DFT results

Within PET-OMAD-S (machine-learned potential), Ir5Pd (10-10) (space group P-3m1) (film thickness 7.0 Å) is found to have a surface energy σ of 2.8 J/m^2.

Within DFT-r2SCAN, the (101) surface of Ru2IrSi3 (space group P4/mmm) (11.2 Å film) is found to have a surface energy σ of 1.6 J/m^2.

The (100) surface of SrRhGa (space group P4/nmm) (17.4 Å film) was studied in HISS (remark: doubtful: it includes the strain energy of another functional's geometry), where its surface energy σ equals 1.1 J/m^2.

Within PBEsol+D3, Cs2GeBr6 (110) (space group Fm-3m) (film thickness 11.3 Å) (remark: doubtful: it includes the strain energy of another functional's geometry) is found to have a surface energy σ of 0.2 J/m^2.

Sc4CoSb (110) (space group C2/c) (film thickness 12.8 Å) was studied in PBEsol+U (remark: doubtful: it includes the strain energy of another functional's geometry), where its surface energy σ equals 1.0 J/m^2.

Within r²SCAN+SOC, Sc3Pd2Cu (10-10) (space group P-3m1) (film thickness 8.0 Å) (remark: doubtful: it includes the strain energy of another functional's geometry) is found to have a surface energy σ of 1.5 J/m^2.

InAl2As2Sb (100) (space group I-4m2) (film thickness 4.2 Å) was studied in DFT (LDA) (remark: doubtful: it includes the strain energy of another functional's geometry), where its surface energy σ equals 0.6 J/m^2.

Pb4SnSe2Te3 (010) (space group Cm) (film thickness 8.9 Å) was studied in DFT-r2SCAN, where its surface energy σ equals 0.3 J/m^2.

YAgSe2 (001) (space group P2_12_12_1) (film thickness 13.6 Å) was studied in PET-OMat-S (machine-learned potential), where its surface energy σ equals 0.4 J/m^2.

The (11-20) surface of CoPdNi3 (space group R3m) (7.6 Å film) was studied in MACE-MPA-0 (machine-learned potential), where its surface energy σ equals 2.1 J/m^2.

diiron silicide (101) (space group P4/mmm) (film thickness 10.5 Å) was studied in BEEF-vdW (remark: doubtful: it includes the strain energy of another functional's geometry), where its surface energy σ equals 2.6 J/m^2.

Within DFT-HSE06, BaPdO3 (100) (space group C2/m) (film thickness 19.5 Å) is found to have a surface energy σ of 0.4 J/m^2.

Within r²SCAN-L, the (100) surface of La5P4S (space group I4/mmm) (8.4 Å film) (remark: doubtful: it includes the strain energy of another functional's geometry) is found to have a surface energy σ of 1.2 J/m^2.

VRu4Ge3 (100) (space group I4/mmm) (film thickness 8.4 Å) was studied in PET-OMat-S (machine-learned potential), where its surface energy σ equals 1.3 J/m^2.

The (100) surface of ScInCrF6 (space group C2) (5.8 Å film) was studied in DFT-PBEsol, where its surface energy σ equals 0.2 J/m^2.

Within WC, NaMg2AlS4 (100) (space group I-42m) (film thickness 6.0 Å) (remark: doubtful: it includes the strain energy of another functional's geometry) is found to have a surface energy σ of 0.7 J/m^2.